Within PBE, orthorhombic NiNaKF₄ (#42) (at 2.5 GPa) is found to have a length of lattice vector a of 5.597 Å, a b-axis length of 5.597 Å, a unit cell dimension c of 12.40 Å, a calculated density of 3.366 g cm⁻³, a nearest-neighbor distance averaged over all atoms of 2.106 Å and a distance from nickel to the closest atom in its first coordination shell of 1.966 Å.

monoclinic NbRuSr₂O₆ (#12) was studied in PBEsol, where its length of lattice vector a equals 9.682 Å, its b-axis length equals 5.579 Å, its unit cell dimension c equals 5.617 Å, its calculated density equals 6.250 g cm⁻³, its nearest-neighbor distance averaged over all atoms equals 2.099 Å and its lattice parameter β (conventional cell) equals 125.4 deg.